DFT results

* trigonal LaLuO$_2$S (P3m1, no. 156), -0.75% equibiaxial strain in (0001): PBE0@PBE calculated minimum direct band gap 5.034 eV